{"formula": "cubic AlRhLi2", "sg": "F-43m", "xc": "r2SCAN+SOC", "remark": "not checked against measurements", "product of bulk resistivity and electron mean free path, ρ₀λ, for constant mean free path [×10⁻¹⁶ Ω m²]": 9.68}
{"formula": "the gas-phase dissociation SiCl2(NEtMe) → SiCl2 + NEtMe", "xc": "PBE0-D3(BJ)//ωB97X-D3(BJ)", "remark": "not checked against measurements", "bond strength (BDE, 0 K) [eV]": 2.30}
{"formula": "hydrolytic Si–N scission by the acid H3O⁺(aq) in a Si(NHSiH3)(OH)2-NHSiH3 cluster representing silicon nitride", "case": "3 further explicit waters, etchant at 1 mol/L, associative path", "xc": "ωB97M-V/SMD//B3LYP-D4", "remark": "this method missed its lab check; ωB97M-V's Si-N barriers are far below those from measured etch rates", "Δ‡G at 25 °C (greatest increase from the reactants or any preceding local minimum) [kJ/mol]": 46.5, "log10 of the per-bond transition state theory rate in s⁻¹ at 25 °C in 1 M etchant": 4.7, "common logarithm of the per-bond second-order rate constant k_2 in L mol⁻¹ s⁻¹ (Eyring theory, 25 °C, infinite dilution)": 4.7}
{"formula": "monoclinic HfO2", "sg": "P21/c", "case": "Sn on Hf's site next to a vacancy of O, on the O site with 3 Hf neighbours at a mean 2.08 Å, net spin 0 μB at charge 0 and 1 μB at charge -1", "xc": "HISS", "remark": "such values missed their lab check", "vertical excitation energy from the defect level to the CBM, initial charge state -1 [eV]": 2.28}
{"formula": "fluorite CaF2", "case": "point defect P_i", "xc": "HSE06", "remark": "this charge state isn't settled", "d_NN(P–F) at q = +5 [Å]": 1.59, "d_NN(P–F) at q = +3 [Å]": 1.65, "d_NN(P–F) at q = +1 [Å]": 1.97, "d_NN(P–F) at q = 0 [Å]": 1.89, "d_NN(P–F) at q = -1 [Å]": 1.80, "d_NN(P–Ca) at q = -3 [Å]": 2.48}
{"formula": "CFCFO⁻ + O dissociation channel of electron attachment to an isolated (COF)2 molecule", "case": "parent molecule: oxalyl fluoride", "xc": "ωB97M-V//ωB97X-D3(BJ)", "remark": "not checked against measurements", "thermodynamic energy threshold E_thr at 0 K [eV]": 5.35}
{"formula": "aqueous cleavage of the Hf-O bond of Hf(OH)3-OZr(OH)3 (a cluster model of doped or mixed HfO2) by HF2⁻", "case": "3 further explicit waters, etchant at 1 mol/L, a path on which the metal first binds the new group", "xc": "PBE0-D3(BJ)/SMD//B3LYP-D4", "remark": "this method missed its lab check; includes the metal's uptake of water; the metal may hold too few waters; forms with a further bridge, which can be much lower, were left out", "G(reactant complex) − G(separated reactants) at 25 °C [kJ/mol]": -42.8, "first transition-state free energy referenced to the reactants at infinite separation (hafnium–fluorine bond formation, 25 °C) [kJ/mol]": -22.2, "G(first intermediate) − G(separated reactants) at 25 °C (intermediate with the bond intact and a new non-water group on the metal) [kJ/mol]": -82.8, "ΔG(separated reactants → TS2) for Hf–F bond formation with transfer of H at 25 °C [kJ/mol]": -51.8, "Gibbs energy of the 2nd intermediate with respect to the infinitely separated reactants at 25 °C (bond retained, new group other than water coordinated to the metal) [kJ/mol]": -119.1, "Gibbs free energy of TS3 (2 H transfers) relative to the separated reactants at 25 °C [kJ/mol]": -86.0}
{"formula": "flat, uncontaminated (110) face of B20 RhSi with Si as the outermost layer", "case": "cut with its top layer 0.61 Å above the next (Rh/Si) layer, primitive surface cell", "xc": "r2SCAN + Boltzmann transport", "remark": "this method missed its lab check on pure metals; leaves out conduction by topological surface states", "drift-momentum loss fraction 1 − p on electron scattering (specular = 0)": 0.146, "thickness-normalized surface resistivity contribution, Δρ·t per surface, thick film, current-direction average [μΩ cm nm]": 21.10, "(ρ − ρ_bulk)·d per surface of a thick film, current parallel to [001] [μΩ cm nm]": 19.94, "(ρ − ρ_bulk)·d per surface of a thick film, current parallel to [1-10] [μΩ cm nm]": 22.27, "unrelaxed 1 − p, with p the Fuchs specularity parameter (0 for specular reflection)": 0.140, "slope of film resistivity versus inverse thickness per surface, thick-film limit, if surface scattering were fully diffuse [μΩ cm nm]": 144.08}
{"formula": "one Ne atom on free-standing monolayer 1H-WSe2 with two Se vacancies, one in each face and as close as they can be", "case": "at the transition state for passing through", "xc": "HSE06-D3(BJ) on r2SCAN+rVV10 geometries", "remark": "bonds of the sheet break open; new bonds form within the sheet", "calculated Γ-point energy gap E_g in a supercell with 79 sheet atoms [eV]": 0.83}
{"formula": "a-InGaZnO (In:Ga:Zn = 1:3:2)", "case": "O atom (bonded to 1 In, 2 Ga and 1 Zn at 1.91 to 2.20 Å), defect-free, quenched sample 5", "xc": "r²SCAN", "remark": "such values missed their lab check; a learned potential made the glass", "electric quadrupole coupling constant C_Q of the O-17 nucleus [MHz]": 2.45, "quadrupolar asymmetry": 0.75}
{"formula": "La4MgIr", "sg": "F-43m", "case": "r2SCAN structure", "xc": "HSE06", "Fermi velocity averaged over the Fermi surface [×10⁵ m/s]": 2.23}
{"formula": "Σ25 (710)[001] symmetric tilt grain boundary in β-Sn", "xc": "r²SCAN", "remark": "not checked against measurements; r2SCAN puts another bulk phase lower; a lower structure may exist; the cut leaves faces that lie above the crystal's plain ones; may depend on the cell's size; the boundary is a wide layer", "work of separation into two free surfaces [J/m²]": 0.73}
{"formula": "the reaction BHN(C(CH3)(NCH3))(CH3)* → BN(C(CH3)(NCH3))(CH3)* + H* on Cu(111)", "xc": "harmonic transition-state theory on rev-vdW-DF2", "remark": "this method missed its lab check on barriers", "log10 of the rate constant of the forward reaction in s⁻¹ at 200 °C": 11.4, "log10 of the rate constant of the forward reaction in s⁻¹ at 300 °C": 11.9, "log10 of the rate constant of the forward reaction in s⁻¹ at 400 °C": 12.2, "log10 of the reverse rate constant in s⁻¹ at 300 °C, per site at unit coverages": 10.6}
{"formula": "methyl-terminated amorphous SiO2 with residual OH (2.8 Si-CH3 and 1.4 OH per nm²), a model of SiOCH", "case": "reaction C4H11O3Si* + H* → C4H10 + H2O3Si* at a full inhibitor layer of butyltrihydroxysilane (bound by Si(nBu)(OH)3 → SiC4H11O3* + H*; 2.8 per nm²), 1.45 nm² cell", "xc": "r2SCAN+rVV10", "remark": "one patch of a glass that a learned potential made; the slab may have a lower form", "H–C separation at the saddle point for the bond that forms [Å]": 1.36, "d_TS(Si–C) of the bond cleaved in the reaction [Å]": 2.13, "d_TS(O–H) of the bond cleaved in the reaction [Å]": 1.26, "TS imaginary frequency (lower bound) [cm^-1]": 1195, "ΔE_ZPE‡ [eV]": -0.13}
{"formula": "polar orthorhombic (Pca21) ZrO2 with Ca on 3.12% of the cation sites and compensating vacancies on 1.56% of the O sites", "case": "(111) film at -2% biaxial strain, one quasi-random Zr31CaO63 cell, uniform polarization reversal with the polar and spacer layers swapping roles", "xc": "r²SCAN", "remark": "the same calculation in r2SCAN+rVV10 missed its lab check; real films switch at far lower fields", "E_c,int from the path's maximum slope, forward direction [MV/cm]": 6.9, "intrinsic E_c from the steepest slope of the path (backward) [MV/cm]": 3.9}
{"formula": "reaction TaCp2* → Ta(cyclo[CCHCHCHCH])(Cp)* + H* on Si-terminated TaSi2(10-12)", "xc": "optB88-vdW//rev-vdW-DF2", "remark": "this method puts whole depositions too far uphill", "reaction energy relative to isolated adsorbed species, without coadsorbate interactions [eV]": -0.87}